{"formula": "monoclinic ordered Ge0.875Si0.125", "sg": "C2/m, monoclinic", "case": "-0.5% isotropic strain within the (001) plane", "xc": "Tersoff (force field)", "strain energy per atom [meV atom⁻¹]": 0.632, "mean biaxial stress (tension positive) [GPa]": -0.921}
{"formula": "orthorhombic ordered Sr0.5Ca0.5TiO3", "sg": "Cmmm, orthorhombic", "case": "+1% isotropic strain within the (001) plane", "xc": "PBE", "strain energy per atom [meV atom⁻¹]": 1.936, "mean biaxial stress (tension positive) [GPa]": 2.852}